With DFT-r2SCAN, we obtain for TaGa₂ (space group I4₁/amd) a per-atom electron population of the occupied Ta(5d) states of 4.2, an EF-referenced center of mass of the occupied Ta 5d partial DOS of -2.83 eV, a per-atom electron population of the occupied Ga(4s) states of 1.0, an EF-referenced center of mass of the occupied Ga 4s partial DOS of -7.43 eV, a per-atom electron population of the occupied Ga(4p) states of 2.1 and an EF-referenced center of mass of the occupied Ga 4p partial DOS of -4.43 eV.